compound; functional; remark; d_min(adatom–W) at the lowest-energy adsorption site [Å]; height above the topmost atom of the clean surface at the most stable adsorption site [Å]; Bader charge in the most favourable adsorption site [e]; absolute value of the Hirshfeld-projected spin moment on the adatom, most stable site [Bohr magnetons]
single adatom of Cu on W(110) with one quarter of its top-layer sites taken by Ag; r2SCAN+rVV10; the added element's arrangement is assumed; 2.55; 1.41; -0.22; 0.00